a-InGaZnO4 at a low density of 5.24 g/cm³, O atom (bonded to 1 In, 1 Ga and 1 Zn; to 2 In and 1 Ga without the defect; 2.85 Å from the defect) at interstitial H (charge -1; as a hydroxyl; nearest metals Zn at 2.6 Å, In at 2.7 Å, In at 2.7 Å, Ga at 3.0 Å and Ga at 3.3 Å) by DFT (r2SCAN) (remark: not checked against measurements; a learned potential made the glass; metals trap two of the electrons, and in HSE06 such forms are almost never as stable as charge +1; includes a lasting rearrangement of the glass; without the cell's charged background, about 0.2 eV higher per unit of positive charge; with the core hole its sign may differ) => O 1s binding energy shift in the initial-state approximation, relative to the O mean in the pristine film -0.68 eV, initial-state ΔBE(O 1s) vs. the same atom without the defect -1.03 eV
amorphous In-Ga-Zn-O (In:Ga:Zn = 2:1:1), O atom (bonded to 2 In and 1 Ga; 2.59 Å from the defect) at an O vacancy (charge +2; the missing O was bonded to 2 In and 2 Zn; nearest metals Zn at 2.2 Å, Zn at 2.4 Å, In at 2.5 Å, In at 2.7 Å and Ga at 2.9 Å) by DFT (r2SCAN) (remark: not checked against measurements; a learned potential made the glass; includes a lasting rearrangement of the glass; without the cell's charged background, about 0.2 eV higher per unit of positive charge; with the core hole its sign may differ) => O 1s binding energy shift in the initial-state approximation, relative to the O mean in the pristine film -0.34 eV, initial-state ΔBE(O 1s) vs. the same atom without the defect 0.44 eV
amorphous In-Ga-Zn-O (In:Ga:Zn = 4:1:1), O atom (bonded to 3 In and 1 Ga; 3.92 Å from the defect) at an O vacancy holding one H (charge -1; as H on metal; the missing O was bonded to 3 In and 1 Ga; nearest metals In at 1.6 Å, In at 1.7 Å, In at 2.5 Å, In at 3.3 Å and In at 3.4 Å) by DFT (r2SCAN) (remark: not checked against measurements; a learned potential made the glass; it may ionize in a larger cell; metals trap two of the electrons, and in HSE06 such forms are almost never as stable as charge +1; without the cell's charged background, about 0.2 eV higher per unit of positive charge; with the core hole its sign may differ) => O 1s binding energy shift in the initial-state approximation, relative to the O mean in the pristine film 0.21 eV, initial-state ΔBE(O 1s) vs. the same atom without the defect 0.16 eV
a-In-Zn-O (cation ratio In:Zn = 1:3), O atom (bonded to 4 Zn; 2.65 Å from the defect) at interstitial H (charge +1; as a hydroxyl; nearest metals Zn at 2.3 Å, Zn at 2.4 Å, Zn at 2.4 Å, Zn at 2.6 Å and Zn at 2.6 Å) by DFT (r2SCAN) (remark: not checked against measurements; a learned potential made the glass; without the cell's charged background, about 0.2 eV higher per unit of positive charge; with the core hole its sign may differ) => O 1s binding energy shift in the initial-state approximation, relative to the O mean in the pristine film 0.03 eV, initial-state ΔBE(O 1s) vs. the same atom without the defect 0.04 eV
amorphous In-Ga-Zn-O (In:Ga:Zn = 5:1:3), O atom (of a hydroxyl; neighbours In at 2.14 Å (which has 5 O), In at 2.20 Å (6 O), In at 2.60 Å (5 O); H at 1.000 Å; 1.0 Å from the defect) at an O vacancy holding two H (charge +2; as one H on metal and a hydroxyl; the missing O was bonded to 3 In and 1 Zn; nearest metals In at 2.1 Å, In at 2.1 Å, In at 2.6 Å, Zn at 2.7 Å and In at 3.6 Å) by DFT (r2SCAN) (remark: not checked against measurements; a learned potential made the glass; includes a lasting rearrangement of the glass; without the cell's charged background, about 0.2 eV higher per unit of positive charge; with the core hole its sign may differ) => O 1s binding energy shift in the initial-state approximation, relative to the O mean in the pristine film 0.47 eV, initial-state ΔBE(O 1s) vs. the same atom without the defect 1.08 eV
amorphous In-Ga-Zn-O (In:Ga:Zn = 2:1:3), O atom (bonded to 1 In and 3 Zn; 2.67 Å from the defect) at an O vacancy holding one H (charge +1; as H on metal; the missing O was bonded to 2 In and 2 Zn; nearest metals In at 1.9 Å, Zn at 1.9 Å, In at 2.4 Å, Zn at 2.4 Å and Zn at 3.7 Å) by DFT (r2SCAN) (remark: not checked against measurements; a learned potential made the glass; without the cell's charged background, about 0.2 eV higher per unit of positive charge; with the core hole its sign may differ) => O 1s binding energy shift in the initial-state approximation, relative to the O mean in the pristine film 0.48 eV, initial-state ΔBE(O 1s) vs. the same atom without the defect 0.34 eV
amorphous In-Ga-Zn oxide (In:Ga:Zn = 3:1:1), O atom (bonded to 2 In and 1 Ga; 2.73 Å from the defect) at an O vacancy (charge 0; the missing O was bonded to 3 In and 1 Ga; nearest metals In at 2.1 Å, In at 2.1 Å, Ga at 2.2 Å, In at 2.4 Å and In at 2.6 Å) by DFT (r2SCAN) (remark: not checked against measurements; a learned potential made the glass; it may ionize in a larger cell; with the core hole its sign may differ) => O 1s binding energy shift in the initial-state approximation, relative to the O mean in the pristine film 0.01 eV, initial-state ΔBE(O 1s) vs. the same atom without the defect 0.22 eV
amorphous In-Ga-Zn-O (In:Ga:Zn = 4:2:3), O atom (bonded to 2 In and 1 Ga; 3.11 Å from the defect) at an O vacancy holding two H (charge +2; as one H on metal and a hydroxyl; the missing O was bonded to 2 In and 2 Ga; nearest metals Ga at 1.8 Å, Ga at 2.2 Å, In at 2.4 Å, In at 2.5 Å and Zn at 3.5 Å) by DFT (r2SCAN) (remark: not checked against measurements; a learned potential made the glass; without the cell's charged background, about 0.2 eV higher per unit of positive charge; with the core hole its sign may differ) => O 1s binding energy shift in the initial-state approximation, relative to the O mean in the pristine film 0.26 eV, initial-state ΔBE(O 1s) vs. the same atom without the defect -0.04 eV